| formula | case | method | remark | result |
|---|---|---|---|---|
| Si(111) with one F on each top Si atom | etch step (*Si)3Si• + CCl4(g) → (*Si)3SiCl + CCl3(g) (the dangling bond taking Cl from CCl4), A = 1.15 nm² per surface cell | RPBE//r2SCAN+rVV10 | not checked against measurements | pre-reaction adsorption energy, negative for a bound state 0.29 eV; reaction energy from the separated reactants to the separated products -1.18 eV; E(adsorbed products) − E(separated reactants) -1.02 eV; reaction energy of the product desorption step -0.15 eV |
| Ge(100)-(2×1) with one OH and one H per dimer, all OH on the same side of the dimer row | reaction O-H* + GaMe3 → O-GaMe2* + CH4 (first ligand exchange), lateral cell area of 1.28 nm² | HSE06-D3(BJ)//r2SCAN+rVV10 | not checked against measurements | adsorption energy prior to reaction, negative for binding -1.05 eV; reaction energy from separated reactants to separated products -1.33 eV; E(separated products, best site found) − E(separated reactants) -1.58 eV; reaction energy excluding product desorption (separated reactants to adsorbed products) -1.52 eV; E_des (product) 0.19 eV |